DFT results

compound, symmetry, system, method, remark, result
tetradymite-type Bi2TeSe2, -, "vacant Se site, at the chemical potential limit most favorable to the defect", r2SCAN+rVV10 with HSE06 band edges, -, "defect formation energy ΔHD,q (q = +2, EF = EV) -0.52 eV; defect formation energy ΔHD,q (q = +1, EF = EV) 0.40 eV; defect formation energy ΔHD,q (q = 0, EF = EV) 1.11 eV"
BaMg2P2, P-3m1, "Li on Mg's site, in the growth that favours it most", r2SCAN+rVV10 with HSE06 band edges, further charges may be stable, "defect formation energy ΔHD,q (q = 0, EF = EV) 1.14 eV; defect formation energy ΔHD,q (q = -1, EF = EV) 1.40 eV"